First-principles data

## LaIrAuAl5 (Imm2)
DFT (r2SCAN) results
states at the Fermi level: 0.29 per eV per atom

## Pd₂PtAu₃ (P1̄, triclinic)
DFT (r2SCAN) results
states at the Fermi level: 0.58 per eV per atom

## Heusler Fe₂TiSb
DFT (r2SCAN) results
states at the Fermi level: 0.29 per eV per atom

## TaZn₃Ga₃ (R3̄m, rhombohedral)
DFT (r2SCAN) results
states at the Fermi level: 0.19 per eV per atom